Computed values

[ωB97M-V/SMD//B3LYP-D4] aqueous-phase reaction of H2O with Si(SiH₃)₂(OH)-SiH₃ (Si cluster model) that breaks the Si-Si bond, in neat water with 3 additional explicit waters, associative route (remark: this method missed its lab check): electronic energy of the reactant complex relative to the separated reactants = -33.4 kJ/mol, electronic energy of the first transition state relative to the separated reactants (Si-O forms and 2 H transfers) = 48.1 kJ/mol, electronic energy of the intermediate relative to the separated reactants (adduct) = 41.7 kJ/mol, electronic energy of the second transition state relative to the separated reactants (Si-Si breaks and 2 H transfers) = 61.9 kJ/mol, electronic energy of the product complex relative to the separated reactants = -113.9 kJ/mol
[ωB97M-V/SMD//B3LYP-D4] the aqueous oxidation of the Si-H bond of Si(AsH2)(SiH3)(OH)-H (a cluster model of silicon with arsenic) by peracetic acid, 3 further explicit waters, etchant at 1 mol/L, one-step oxidation (remark: this method missed its lab check): electronic energy of the reactant complex relative to the separated reactants = -42.0 kJ/mol, electronic energy of the transition state relative to the separated reactants (Si-O forms, H-O forms, Si-H breaks, O-O breaks and H transfer) = 58.5 kJ/mol, electronic energy of the product complex relative to the separated reactants = -494.2 kJ/mol
[ωB97M-V/SMD//B3LYP-D4] Si–O bond cleavage by aqueous F⁻ in the low-k organosilicate cluster model Si(CH₃)(OH)₂-OSiH₃, 3 additional explicit H₂O, etchant at 1 mol L⁻¹, associative reaction path (remark: this method missed its lab check): electronic energy of the reactant complex relative to the separated reactants = -57.8 kJ/mol, electronic energy of the first transition state relative to the separated reactants (Si-F forms) = -8.6 kJ/mol, electronic energy of the intermediate relative to the separated reactants (adduct) = -40.0 kJ/mol, electronic energy of the second transition state relative to the separated reactants (Si-O breaks) = -15.4 kJ/mol, electronic energy of the product complex relative to the separated reactants = -40.0 kJ/mol
[ωB97M-V/SMD//B3LYP-D4] the aqueous cleavage of the Sn-O bond of Sn(OH)3-OSn(OH)3 (a cluster model of SnO2) by acid hydrolysis with H3O⁺, 6 further explicit waters, etchant at 1 mol/L, hydrolysis (remark: this method missed its lab check; includes the metal's uptake of water; the metal may hold too few waters; forms with a further bridge, which can be much lower, were left out): electronic energy of the reactant complex relative to the separated reactants = -183.1 kJ/mol, electronic energy of the transition state relative to the separated reactants (Sn-O breaks) = -138.7 kJ/mol, electronic energy of the product complex relative to the separated reactants = -137.9 kJ/mol
[ωB97M-V/SMD//B3LYP-D4] silicon nitride wet-etch step in which aqueous HF with HCl breaks the Si-N bond of the model cluster Si(NHSiH₃)₂(OH)-NHSiH₃, with 3 extra water molecules treated explicitly, 1 mol L⁻¹ preassembled etchant, via an associative pathway (remark: this method missed its lab check): electronic energy of the reactant complex relative to the separated reactants = -70.1 kJ/mol, electronic energy of the first transition state relative to the separated reactants (Si-F forms and 2 H transfers) = -56.1 kJ/mol, electronic energy of the first intermediate relative to the separated reactants (adduct) = -106.5 kJ/mol, electronic energy of the second transition state relative to the separated reactants (H transfer) = -101.7 kJ/mol, electronic energy of the second intermediate relative to the separated reactants (adduct) = -123.5 kJ/mol, electronic energy of the third transition state relative to the separated reactants (Si-N breaks) = -104.1 kJ/mol
[ωB97M-V/SMD//B3LYP-D4] hydrolysis of the Sn–O bond in the SnO₂ cluster model Sn(OH)₃-OSn(OH)₃ by H2O in aqueous solution, 3 extra explicit H2O, pure water, hydrolysis reaction (remark: this method missed its lab check; includes the metal's uptake of water; the metal may hold too few waters; forms with a further bridge, which can be much lower, were left out): electronic energy of the reactant complex relative to the separated reactants = -146.9 kJ/mol, electronic energy of the transition state relative to the separated reactants (Sn-O breaks) = -104.6 kJ/mol, electronic energy of the product complex relative to the separated reactants = -108.8 kJ/mol
[ωB97M-V/SMD//B3LYP-D4] aqueous oxidation of the Si-Si bond of Si(OH)3-SiH2BH3⁻ (a cluster model of boron-doped silicon) by H2O2, 1 M etchant, +3 explicit H2O, multi-step oxidation (remark: this method missed its lab check): electronic energy of the reactant complex relative to the separated reactants = -49.9 kJ/mol, electronic energy of the first transition state relative to the separated reactants (Si-O forms and 2 H transfers) = 37.8 kJ/mol, electronic energy of the intermediate relative to the separated reactants (adduct) = 26.5 kJ/mol, electronic energy of the second transition state relative to the separated reactants (Si-O forms, Si-Si breaks, O-O breaks and 2 H transfers) = 59.5 kJ/mol, electronic energy of the product complex relative to the separated reactants = -602.8 kJ/mol
[ωB97M-V/SMD//B3LYP-D4] hydrolytic cleavage of the silicon–oxygen bond of the SiO₂ model compound Si(OH)F₂-OSiH₃ facilitated by aqueous H₂SO₄, with 3 extra water molecules treated explicitly, 1 mol L⁻¹ preassembled etchant, via an associative pathway (remark: this method missed its lab check): electronic energy of the reactant complex relative to the separated reactants = -43.5 kJ/mol, electronic energy of the first transition state relative to the separated reactants (Si-O forms) = -15.7 kJ/mol, electronic energy of the first intermediate relative to the separated reactants (adduct) = -29.2 kJ/mol, electronic energy of the second transition state relative to the separated reactants (2 H transfers) = -6.2 kJ/mol, electronic energy of the second intermediate relative to the separated reactants (adduct) = -22.3 kJ/mol, electronic energy of the third transition state relative to the separated reactants (Si-O breaks) = -18.0 kJ/mol
[ωB97M-V/SMD//B3LYP-D4] aqueous cleavage of the Si-O bond of Si(OCH3)2(CH=CH2)-OCH3 by OH⁻, 3 additional explicit H₂O, etchant at 1 mol L⁻¹, associative reaction path (remark: this method missed its lab check): electronic energy of the reactant complex relative to the separated reactants = -35.0 kJ/mol, electronic energy of the first transition state relative to the separated reactants (Si-O forms) = 0.0 kJ/mol, electronic energy of the intermediate relative to the separated reactants (adduct) = -61.3 kJ/mol, electronic energy of the second transition state relative to the separated reactants (Si-O breaks and H transfer) = -28.5 kJ/mol, electronic energy of the product complex relative to the separated reactants = -87.6 kJ/mol
[ωB97M-V/SMD//B3LYP-D4] Si-Ge oxidation reaction of SiH₃-GeH₃ (a molecular model of SiGe) with aqueous peroxyacetic acid, 3 additional explicit water molecules, 1 M etchant, single-step oxidation (remark: this method missed its lab check): electronic energy of the reactant complex relative to the separated reactants = -27.8 kJ/mol, electronic energy of the transition state relative to the separated reactants (Si-O forms, Ge-O forms, Si-Ge breaks, O-O breaks and H transfer) = 66.6 kJ/mol, electronic energy of the product complex relative to the separated reactants = -466.4 kJ/mol
[ωB97M-V/SMD//B3LYP-D4] hydrolysis of the Si–O bond in the SiO₂ cluster model SiF₃-OSi(OH)F₂ by H2O in aqueous solution, in neat water with 3 additional explicit waters, associative route (remark: this method missed its lab check): electronic energy of the reactant complex relative to the separated reactants = -39.2 kJ/mol, electronic energy of the first intermediate relative to the separated reactants (adduct) = -66.0 kJ/mol, electronic energy of the second transition state relative to the separated reactants (H transfer) = -59.0 kJ/mol, electronic energy of the second intermediate relative to the separated reactants (adduct) = -73.7 kJ/mol, electronic energy of the third transition state relative to the separated reactants (Si-O breaks and H transfer) = -38.2 kJ/mol, electronic energy of the product complex relative to the separated reactants = -53.7 kJ/mol
[ωB97M-V/SMD//B3LYP-D4] Si-O bond breaking by HF(aq) in SiO₂ modeled as a Si(OSiH₃)(OH)₂-OSiH₃ cluster, 4 additional explicit H₂O, etchant at 1 mol L⁻¹, associative reaction path (remark: this method missed its lab check): electronic energy of the reactant complex relative to the separated reactants = -46.6 kJ/mol, electronic energy of the first transition state relative to the separated reactants (Si-F forms) = -21.1 kJ/mol, electronic energy of the first intermediate relative to the separated reactants (adduct) = -41.8 kJ/mol, electronic energy of the second transition state relative to the separated reactants (H transfer) = -34.8 kJ/mol, electronic energy of the second intermediate relative to the separated reactants (adduct) = -36.3 kJ/mol, electronic energy of the third intermediate relative to the separated reactants (adduct) = -34.8 kJ/mol
[ωB97M-V/SMD//B3LYP-D4] Si(NH₂)₂F-NHSiH₃ + HF reaction in water (Si–N bond breaking, silicon nitride cluster model), 3 additional explicit H₂O, etchant at 1 mol L⁻¹, associative reaction path (remark: this method missed its lab check): electronic energy of the reactant complex relative to the separated reactants = -46.5 kJ/mol, electronic energy of the first transition state relative to the separated reactants (Si-F forms) = -36.8 kJ/mol, electronic energy of the first intermediate relative to the separated reactants (adduct) = -120.5 kJ/mol, electronic energy of the second transition state relative to the separated reactants (Si-O forms) = -66.7 kJ/mol, electronic energy of the second intermediate relative to the separated reactants (adduct) = -72.6 kJ/mol, electronic energy of the third transition state relative to the separated reactants (3 H transfers) = -61.6 kJ/mol
[ωB97M-V/SMD//B3LYP-D4] H₂F₃⁻ attack on a Si(OSiH₃)F₂-OSiH₃ cluster representing SiO₂ with Si–O bond rupture in aqueous medium, 3 additional explicit H₂O, etchant at 1 mol L⁻¹, associative reaction path (remark: this method missed its lab check): electronic energy of the reactant complex relative to the separated reactants = -50.6 kJ/mol, electronic energy of the first transition state relative to the separated reactants (Si-F forms and H transfer) = -38.2 kJ/mol, electronic energy of the first intermediate relative to the separated reactants (adduct) = -75.4 kJ/mol, electronic energy of the second transition state relative to the separated reactants (Si-F forms and 2 H transfers) = -51.4 kJ/mol, electronic energy of the second intermediate relative to the separated reactants (adduct) = -91.1 kJ/mol, electronic energy of the third transition state relative to the separated reactants (H transfer) = -83.2 kJ/mol
[ωB97M-V/SMD//B3LYP-D4] splitting of the Zr–N bond of Zr(OH)₃-NHZr(OH)₃ (a molecular model of the oxidised surface of zirconium nitride) on reaction with HF in water, explicit solvation by 3 further H2O, 1 mol dm⁻³ etchant, mechanism in which the metal first coordinates the new ligand (remark: this method missed its lab check; includes the metal's uptake of water; the metal may hold too few waters; forms with a further bridge, which can be much lower, were left out): electronic energy of the reactant complex relative to the separated reactants = -218.8 kJ/mol, electronic energy of the first transition state relative to the separated reactants (Zr-F forms) = -190.3 kJ/mol, electronic energy of the intermediate relative to the separated reactants (with the bond whole and a new group other than water on the metal) = -248.2 kJ/mol, electronic energy of the product complex relative to the separated reactants = -291.6 kJ/mol
[ωB97M-V/SMD//B3LYP-D4] reaction of Cl⁻ with the SiGe oxide cluster model Ge(OH)₃-OSiH₃ that breaks the Ge–O bond in aqueous solution, 3 additional explicit H₂O, etchant at 1 mol L⁻¹, associative reaction path (remark: this method missed its lab check): electronic energy of the reactant complex relative to the separated reactants = -56.6 kJ/mol, electronic energy of the first transition state relative to the separated reactants (Ge-Cl forms) = -34.7 kJ/mol, electronic energy of the intermediate relative to the separated reactants (adduct) = -37.9 kJ/mol, electronic energy of the second transition state relative to the separated reactants (Ge-O breaks) = 17.6 kJ/mol, electronic energy of the product complex relative to the separated reactants = -26.3 kJ/mol
[ωB97M-V/SMD//B3LYP-D4] H₃PO₄-induced Si–N scission of Si(OSiH₃)(NH₂)₂-NHSiH₃ (SiON cluster model) in water, 3 additional explicit H₂O, etchant at 1 mol L⁻¹, associative reaction path (remark: this method missed its lab check): electronic energy of the reactant complex relative to the separated reactants = -68.7 kJ/mol, electronic energy of the first transition state relative to the separated reactants (Si-O forms) = -74.9 kJ/mol, electronic energy of the first intermediate relative to the separated reactants (adduct) = -116.8 kJ/mol, electronic energy of the second transition state relative to the separated reactants (H transfer) = -101.7 kJ/mol, electronic energy of the second intermediate relative to the separated reactants (adduct) = -144.2 kJ/mol, electronic energy of the third transition state relative to the separated reactants (Si-O forms) = -122.1 kJ/mol
[ωB97M-V/SMD//B3LYP-D4] aqueous oxidation of the Si-H bond of Si(OSiH3)2(SiH3)-H (a cluster model of silicon's native oxide) by peracetic acid, 1 M etchant, +3 explicit H2O, multi-step oxidation (remark: this method missed its lab check): electronic energy of the reactant complex relative to the separated reactants = -36.4 kJ/mol, electronic energy of the first transition state relative to the separated reactants (Si-O forms and 2 H transfers) = 5.4 kJ/mol, electronic energy of the intermediate relative to the separated reactants (adduct) = -0.8 kJ/mol, electronic energy of the second transition state relative to the separated reactants (H-O forms, Si-H breaks, O-O breaks and H transfer) = 30.0 kJ/mol, electronic energy of the product complex relative to the separated reactants = -511.3 kJ/mol
[ωB97M-V/SMD//B3LYP-D4] reaction in water in which H₂O₂, acting with the H₃O⁺ cation, oxidizes the Ge–Si bond of Ge(SiH₃)(OH)₂-SiH₃ (a molecular model of SiGe), 3 additional explicit water molecules, 1 M preassociated etchant, stepwise oxidation (remark: this method missed its lab check): electronic energy of the reactant complex relative to the separated reactants = -54.0 kJ/mol, electronic energy of the first transition state relative to the separated reactants (Si-O forms and 2 H transfers) = 18.0 kJ/mol, electronic energy of the first intermediate relative to the separated reactants (with the bond whole) = 15.0 kJ/mol, electronic energy of the second transition state relative to the separated reactants (Ge-Si breaks) = 23.5 kJ/mol, electronic energy of the second intermediate relative to the separated reactants (with the bond broken and nothing in its place) = -64.2 kJ/mol, electronic energy of the third transition state relative to the separated reactants (Ge-O forms, O-O breaks and 2 H transfers) = 10.7 kJ/mol
[ωB97M-V/SMD//B3LYP-D4] attack of HF₂⁻ in water that splits the Si–O bond of the anionic borosilicate glass model cluster [SiF₃–OB(OH)₃]⁻, 3 additional explicit H₂O, etchant at 1 mol L⁻¹, associative reaction path (remark: this method missed its lab check; continuum solvation is poor at so high a charge): electronic energy of the reactant complex relative to the separated reactants = -43.6 kJ/mol, electronic energy of the first transition state relative to the separated reactants (Si-F forms) = -40.4 kJ/mol, electronic energy of the first intermediate relative to the separated reactants (adduct) = -91.8 kJ/mol, electronic energy of the second transition state relative to the separated reactants (Si-O forms and H transfer) = -51.1 kJ/mol, electronic energy of the second intermediate relative to the separated reactants (adduct) = -89.8 kJ/mol, electronic energy of the third transition state relative to the separated reactants (H transfer) = -86.0 kJ/mol
[ωB97M-V/SMD//B3LYP-D4] OH⁻-induced Si–Si cleavage of Si(OH)₃-SiH₃ in water (cluster model for Si), no further explicit waters, etchant at 1 mol/L, associative path (remark: this method missed its lab check; with so few waters the separated reactants lie too high, so the etchant seems too reactive): electronic energy of the reactant complex relative to the separated reactants = -90.7 kJ/mol, electronic energy of the first transition state relative to the separated reactants (Si-O forms) = -42.9 kJ/mol, electronic energy of the first intermediate relative to the separated reactants (adduct) = -85.5 kJ/mol, electronic energy of the second transition state relative to the separated reactants (Si-Si breaks) = -82.3 kJ/mol, electronic energy of the second intermediate relative to the separated reactants (with the bond broken and a new group on the center) = -108.6 kJ/mol, electronic energy of the third transition state relative to the separated reactants (H transfer) = -88.9 kJ/mol
[ωB97M-V/SMD//B3LYP-D4] aqueous-phase reaction of H2O with SiH(OH)₂-SiH₃ (Si cluster model) that breaks the Si-Si bond, adduct-free direct route in pure H₂O, 3 explicit waters in addition to the reactants (remark: this method missed its lab check): electronic energy of the reactant complex relative to the separated reactants = -41.0 kJ/mol, electronic energy of the first transition state relative to the separated reactants (Si-O forms, Si-Si breaks and H transfer) = 42.1 kJ/mol, electronic energy of the intermediate relative to the separated reactants (with the bond broken and a new group on the center) = 24.4 kJ/mol, electronic energy of the second transition state relative to the separated reactants (2 H transfers) = 33.1 kJ/mol, electronic energy of the product complex relative to the separated reactants = -147.3 kJ/mol
[ωB97M-V/SMD//B3LYP-D4] cleavage of the Si–O bond in Si(CH₃)₂(OH)-OH, a molecular model of low-k organosilicate glass, by aqueous HF, 3 additional explicit H₂O, etchant at 1 mol L⁻¹, associative reaction path (remark: this method missed its lab check): electronic energy of the reactant complex relative to the separated reactants = -31.5 kJ/mol, electronic energy of the first transition state relative to the separated reactants (Si-F forms and 3 H transfers) = 33.7 kJ/mol, electronic energy of the intermediate relative to the separated reactants (adduct) = 18.4 kJ/mol, electronic energy of the second transition state relative to the separated reactants (Si-O breaks and 2 H transfers) = 26.5 kJ/mol, electronic energy of the product complex relative to the separated reactants = -57.3 kJ/mol
[ωB97M-V/SMD//B3LYP-D4] the aqueous cleavage of the Si-O bond of Si(CH3)(OH)2-OSiH3 (a cluster model of a low-k organosilicate) by water (helped by F⁻), 3 further explicit waters, etchant at 1 mol/L, associative path (remark: this method missed its lab check): electronic energy of the reactant complex relative to the separated reactants = -56.2 kJ/mol, electronic energy of the first transition state relative to the separated reactants (Si-O forms) = -1.1 kJ/mol, electronic energy of the intermediate relative to the separated reactants (adduct) = -0.9 kJ/mol, electronic energy of the second transition state relative to the separated reactants (Si-O breaks and H transfer) = 37.5 kJ/mol, electronic energy of the product complex relative to the separated reactants = -50.0 kJ/mol